Simulation summary

## VIr3 (110) (Pm-3m) grown on tin dioxide (100) (P4_2/mnm)
r²SCAN+rVV10 results
minimum interfacial distance: 1.74 Å
interface dipole potential: -1.90 eV